polar orthorhombic (Pca21) HfO2, clamped to the polar phase's (111) plane at -2% biaxial strain, in its own lowest orientation / r²SCAN+rVV10 / effective coordination number (ECN) of Hf: 6.8 / average bond length of Hf: 2.117 Å / effective coordination number (ECN) of O: 3.4 / average bond length of O: 2.116 Å
L12 InPt3 in Pm-3m, r2SCAN structure / r²SCAN with spin–orbit coupling / ρ₀ × λ, isotropic constant electron mean free path: 12.1 ×10⁻¹⁶ Ω m²